Within PBEsol, FeSc2Si2 (P4/mbm, No. 127) is found to have a density of 4.278 g/cm³, a mean distance to the nearest neighbour of 2.497 Å, a lattice constant a of 6.214 Å, a lattice constant c of 4.059 Å and a mean distance from the Sc site to its 15 nearest neighbours of 2.986 Å.

Ta2MnPd9 (I4/mmm, No. 139) (I4/mmm configuration, 67% heteroatomic pairs) was studied in PBEsol (remark: not the ground state), where its density equals 12.87 g/cm³, its mean distance to the nearest neighbour equals 2.736 Å, its lattice constant a equals 5.511 Å and its lattice constant c equals 23.36 Å.

MgLi2SiS2Se2 (C2, No. 5) was studied in PBEsol, where its density equals 2.807 g/cm³, its mean distance to the nearest neighbour equals 2.280 Å, its lattice constant a equals 12.40 Å, its lattice constant b equals 5.524 Å, its lattice constant c equals 5.509 Å and its β of the conventional cell equals 115.3 °.

Within r2SCAN, Ag8Al (I4/mmm, No. 139) is found to have a density of 9.642 g/cm³, a mean distance to the nearest neighbour of 2.850 Å, a lattice constant a of 8.656 Å, a lattice constant c of 4.091 Å and a mean distance from the Al site to its 12 nearest neighbours of 2.863 Å.

Cu2HPO4 (P1, No. 1) was studied in PBEsol, where its density equals 3.961 g/cm³, its mean distance to the nearest neighbour equals 1.485 Å, its lattice constant a equals 4.443 Å, its lattice constant b equals 4.835 Å, its lattice constant c equals 5.191 Å and its mean distance from the O site to its first shell of neighbours equals 1.788 Å.

Within PBEsol, FePtCuNi2 (Cm) (R3m order with 20% unlike pairs) is found to have a density of 11.95 g/cm³ and a mean distance to the nearest neighbour of 2.493 Å.

Within r2SCAN, Sr2LiAgP2 (Pmm2) is found to have a density of 4.220 g/cm³, a mean distance to the nearest neighbour of 2.742 Å, a lattice constant a of 4.273 Å, a lattice constant b of 4.330 Å, a lattice constant c of 14.97 Å and a mean distance from the Ag site to its 3 nearest neighbours of 2.529 Å.

InGa4N4Sb (Cm) was studied in r2SCAN, where its density equals 6.429 g/cm³, its mean distance to the nearest neighbour equals 2.039 Å, its lattice constant a equals 11.92 Å, its lattice constant b equals 3.279 Å, its lattice constant c equals 8.818 Å and its β of the conventional cell equals 121.0 °.

Ag8CuSn3 (P3m1) (at 0.5 GPa) was studied in r2SCAN+D3(BJ), where its density equals 9.464 g/cm³, its mean distance to the nearest neighbour equals 2.837 Å, its shortest distance from Cu to its first shell of neighbours equals 2.625 Å, its longest distance from Cu to its first shell of neighbours equals 2.631 Å and its change in volume equals -0.732 %.

Within r2SCAN, CaPtSi3 (Cmmm, No. 65) is found to have a density of 5.751 g/cm³, a mean distance to the nearest neighbour of 2.505 Å, a lattice constant a of 4.059 Å, a lattice constant b of 21.79 Å, a lattice constant c of 4.172 Å and a mean distance from the Pt site to its 5 nearest neighbours of 2.399 Å.

Within r2SCAN, PbRhF6 (R-3m, No. 166) is found to have a density of 6.616 g/cm³, a mean distance to the nearest neighbour of 2.013 Å, a lattice constant a of 7.248 Å, a lattice constant c of 7.018 Å and a mean distance from the Pb site to its 12 nearest neighbours of 2.723 Å.

La5Sb4As (Immm, No. 71) was studied in r2SCAN, where its density equals 6.108 g/cm³, its mean distance to the nearest neighbour equals 3.214 Å, its lattice constant a equals 4.576 Å, its lattice constant b equals 6.499 Å, its lattice constant c equals 22.97 Å and its mean distance from the Sb site to its 6 nearest neighbours equals 3.263 Å.

Sc5Bi4S (I4/mmm) was studied in r2SCAN, where its density equals 7.153 g/cm³, its mean distance to the nearest neighbour equals 2.822 Å, its lattice constant a equals 4.163 Å, its lattice constant c equals 29.27 Å and its mean distance from the Bi site to its 6 nearest neighbours equals 2.976 Å.

NaHoO2 (R-3m) was studied in PBEsol, where its density equals 6.745 g/cm³, its mean distance to the nearest neighbour equals 2.329 Å, its lattice constant a equals 3.374 Å, its lattice constant c equals 16.47 Å and its mean distance from the O site to its 6 nearest neighbours equals 2.389 Å.

Within r2SCAN, Ni8CuAg (P4/m, No. 83) is found to have a density of 9.444 g/cm³, a mean distance to the nearest neighbour of 2.434 Å, a lattice constant a of 5.634 Å, a lattice constant c of 3.550 Å and a mean distance from the Ni site to its 12 nearest neighbours of 2.514 Å.

Within PBEsol, Cr4Co8Sn3Si (R-3m, No. 166) is found to have a density of 8.938 g/cm³, a mean distance to the nearest neighbour of 2.441 Å, a lattice constant a of 4.112 Å, a lattice constant c of 40.49 Å and a mean distance from the Cr site to its 14 nearest neighbours of 2.690 Å.